At the HSE06+D3(BJ) level, S6 Se2 Zr1 (C2/m) shows an effective mass of electrons of 0.24 mₑ. According to PBEsol, Zr2Si3C5 (Imm2) has a frequency of the lowest Γ-point optical mode (negative values denote imaginary frequencies) of 124.5 1/cm. At the r2SCAN level, Al2 Ga1 V3 Zn6 (C2/m) (biaxially strained by -2.25% in the (001) plane, cell otherwise fixed) (remark: without LO-TO splitting) shows a top zone-centre optical mode of 393 1/cm. According to PBEsol, CsIrO2 (R-3m) has an effective mass of electrons of 0.80 mₑ. At the PBEsol level, CaZnCuGe2 (I-4m2) shows an incompressibility of 79 GPa. At the LDA level, Cr1 Mn1 V4 (P4/mmm) shows a formation enthalpy of -0.2 eV atom⁻¹. According to r2SCAN, Ba2 La1 O6 Zr1 (C2/m) (-2.4% axial strain along [010] at fixed cross-section) (remark: without LO-TO splitting) has a top zone-centre optical mode of 697 1/cm. At the HSE06 level, TaV4W (F-43m) shows a mean density of states in a window of roughly ±0.2 eV centred on E_F of 0.206 states/eV per atom, a VRH shear modulus G of 99.16 GPa, a Young's modulus (Voigt–Reuss–Hill average) of 262.6 GPa, an elastic stiffness c11 of 380.3 GPa, an elastic stiffness c12 of 182.4 GPa and an elastic stiffness c44 of 99.32 GPa. At the HSE06+D3(BJ) level, Hf1 S2 Se2 Zr1 (P1) shows a volume of 22 Å^3/atom. According to r2SCAN, Ru3As7P5 (P1) (+3% uniaxial strain along [010], other dimensions held) (remark: without LO-TO splitting) has a top zone-centre optical mode of 412 1/cm. At the WC level, α-NbPd₃ shows a frequency of the lowest Γ-point optical mode (negative values denote imaginary frequencies) of 152.0 1/cm. According to r2SCAN, Cs2 F6 Rb1 Rh1 (R3̄) (remark: doubtful) has an effective mass of electrons of 2.08 mₑ.